V$_{15}$WC$_8$ (Cm, No. 8) / r2SCAN meta-GGA / ΔE$_f$ -0.54 eV atom⁻¹
Ce$_3$SiI$_3$ (I4$_1$32, No. 214) / r2SCAN meta-GGA / ΔE$_f$ -1.35 eV atom⁻¹
Y$_3$SnTe$_2$ (C2/c, No. 15) / r2SCAN+rVV10 / ΔE$_f$ -1.43 eV atom⁻¹
Y17MnZr6O36 (P1) / r2SCAN meta-GGA / ΔE$_f$ -3.65 eV atom⁻¹
hexagonal BaTiO$_3$ / r2SCAN meta-GGA / ΔE$_f$ -3.40 eV atom⁻¹ [experiment: BaTiO3 (P4mm): formation enthalpy = -1659.8 kJ/mol (298 K)]
BaGeTeO6 (P312) / HSE06 hybrid DFT / ΔE$_f$ -1.83 eV atom⁻¹
BiMg24Al15N32 (P1), no spin / r2SCANh / ΔE$_f$ -1.04 eV atom⁻¹
Hg(SCN)$_2$ (C2/m, No. 12) / optB86b-vdW / ΔE$_f$ 0.30 eV atom⁻¹ [experiment: formation enthalpy = 48 kcal/mol (thiocyanate, single crystal)]
Zr$_2$V$_3$Si$_4$ (Pnma, No. 62), no spin / r2SCAN meta-GGA / ΔE$_f$ -0.82 eV atom⁻¹
La2PbTe (P4/mmm) / r2SCAN+rVV10 / ΔE$_f$ -1.38 eV atom⁻¹
Zr$_3$CoN (Cmcm, No. 63) / r2SCAN meta-GGA / ΔE$_f$ -0.96 eV atom⁻¹
Y$_4$TaN$_5$ (I4, No. 79) / r2SCAN+rVV10 / ΔE$_f$ -1.85 eV atom⁻¹
Sc$_{12}$Ni$_6$Ge (Im-3, No. 204) / r2SCAN meta-GGA / ΔE$_f$ -0.41 eV atom⁻¹
ScHf$_3$Si$_4$ (Pm, No. 6) / r2SCAN meta-GGA / ΔE$_f$ -0.85 eV atom⁻¹
CaCoOTe (P6$_3$mc, No. 186) / r2SCAN+rVV10 / ΔE$_f$ -1.55 eV atom⁻¹
LiBiSn$_3$Te$_5$ (R3m, No. 160) / r2SCAN+rVV10 / ΔE$_f$ -0.41 eV atom⁻¹
Ba$_2$CuO$_2$I (P2$_1$/m, No. 11) / r2SCAN meta-GGA / ΔE$_f$ -2.15 eV atom⁻¹
PrCuGa3 (I4mm) / r2SCAN+rVV10 / ΔE$_f$ -0.60 eV atom⁻¹
HgCd$_2$Se$_2$S (Cmc2$_1$, No. 36) / r2SCAN+rVV10 / ΔE$_f$ -0.56 eV atom⁻¹
Sr$_8$Hf$_7$VN$_{16}$ (C2/m, No. 12) / DFT (PBEsol) / ΔE$_f$ -1.40 eV atom⁻¹
ScIrGe (Pnma, No. 62) / r2SCAN meta-GGA / ΔE$_f$ -1.04 eV atom⁻¹
NaTlBaO3 (Cc) / r2SCAN meta-GGA / ΔE$_f$ -1.73 eV atom⁻¹
orthorhombic perovskite YCoO$_3$ / r2SCAN+rVV10 / ΔE$_f$ -2.68 eV atom⁻¹
Ga$_2$Ti$_2$O$_7$ (P2/m, No. 10) / r2SCAN meta-GGA / ΔE$_f$ -2.75 eV atom⁻¹